{"formula": "La4Co3Ga16", "sg": "P4/mmm", "xc": "r2SCAN", "unscreened Drude ħω_p [eV]": 2.46, "lowest principal unscreened plasma frequency [eV]": 1.46, "lowest volume plasmon energy E_p [eV]": 14.15, "absorptance averaged over the solar spectrum in the opaque limit [%]": 39, "VLT (10 nm film) [%]": 14, "spectral width of the hyperbolic regime [eV]": 0.00}
{"formula": "Ta₄MnCo", "sg": "No. 97", "xc": "r2SCAN", "unscreened Drude ħω_p [eV]": 3.23, "lowest principal unscreened plasma frequency [eV]": 3.03, "lowest volume plasmon energy E_p [eV]": 20.66, "plasmonic quality factor −ε_1/ε_2 at 633 nm": 0.11, "absorptance averaged over the solar spectrum in the opaque limit [%]": 38, "VLT (10 nm film) [%]": 18}
{"formula": "Ru3Zn", "sg": "P-6m2", "xc": "r2SCAN", "unscreened Drude ħω_p [eV]": 5.85, "lowest principal unscreened plasma frequency [eV]": 3.43, "lowest volume plasmon energy E_p [eV]": 11.69, "plasmonic quality factor −ε_1/ε_2 at 633 nm": 0.25, "absorptance averaged over the solar spectrum in the opaque limit [%]": 30, "VLT (10 nm film) [%]": 8}
{"formula": "BaRh₂GaSn", "sg": "No. 107", "xc": "r2SCAN", "unscreened Drude ħω_p [eV]": 3.58, "lowest principal unscreened plasma frequency [eV]": 2.92, "lowest volume plasmon energy E_p [eV]": 11.73, "absorptance averaged over the solar spectrum in the opaque limit [%]": 46, "VLT (10 nm film) [%]": 29, "spectral width of the hyperbolic regime [eV]": 0.00}